Computed values

Q: What does DFT-PBEsol give for a neutral germanium-on-tin antisite defect (site 2 of 2) in rhombohedral SnSiGe2 (space group R3m) (32 atoms/cell)?
A: The average outward movement of the atoms coordinating the defect site is -0.118 Å and the largest atomic shift in the host crystal is 0.167 Å.

Q: What does WC give for the (10-10) surface of Hf2ZrC3 (space group P-3m1) (5.7 Å film) (remark: doubtful: it includes the strain energy of another functional's geometry)?
A: The surface energy is 4.12 J/m^2.

Task: estimate the DFT-PBE result for neutral interstitial carbon in trigonal SnSi5C6 (space group P3m1) (36-atom host supercell, chemical potentials taken from the elemental phases).
Answer: formation energy E_f 5.28 eV

Task: estimate the MACE-MPA-0 (machine-learned potential) result for N substituting for O (next to 2 Ti) in Ba2NbTiO6 (space group P4/mmm) (1 in 24).
Answer: substitution energy 3.15 eV

Task: estimate the DFT-HSE06 result for orthorhombic YScIn4Al2N8 (space group Fmm2).
Answer: computed band gap 1.50 eV

Task: estimate the DFT-PBEsol result for a (11-20) slab of rhombohedral K5Cl3Br2 (space group R-3m) (4.5 Å slab).
Answer: average nearest-neighbour interatomic distance 2.984 Å, vertical distance between the film's topmost and bottommost nuclei 2.484 Å and shortest interatomic distance 2.948 Å

Q: What does DFT-PBEsol give for a (110) slab of tetragonal Mo2Co2Ni (space group I4/mmm) (5.5 Å slab)?
A: The surface energy is 3.02 J/m^2.

Task: estimate the DFT-PBEsol result for an oxygen atom occupying a nitrogen lattice site in orthorhombic BN (space group Cmc21) (doped at 1 in 16, biaxially strained by +1.6% in the (11-20) plane).
Answer: total magnetic moment per cell 0.999 Bohr magnetons

Q: What does DFT-PBE give for a nitrogen atom occupying an oxygen lattice site in calcite-type GaBO3 (4.17% N doping)?
A: The total magnetic moment per cell is 1 Bohr magnetons and the largest single-site spin moment (m_max) is 0.432 Bohr magnetons.

Q: What does r2SCAN+D3(BJ)-ATM give for a neutral H interstitial in wurtzite GaP (space group P63mc) (36-atom cell, Ga-rich) (remark: doubtful: it includes the strain energy of another functional's geometry)?
A: The formation energy E_f is 2.15 eV.

Q: What does DFT-PBE give for orthorhombic Ga4AlP5 (space group Imm2)?
A: The a is 3.896 Å, the length of lattice vector b is 19.46 Å, the cell length c is 5.501 Å, the density is 3.669 g/cc, the average nearest-neighbour interatomic distance is 2.381 Å and the shortest interatomic distance is 2.379 Å.

Task: estimate the DFT (LDA) result for a phosphorus atom occupying an oxygen lattice site (site 8 of 8) in triclinic Hf3ZrO8 (space group P1) (on 1 of 16 sublattice sites) (remark: doubtful: it includes the strain energy of another functional's geometry).
Answer: substitution energy 8.82 eV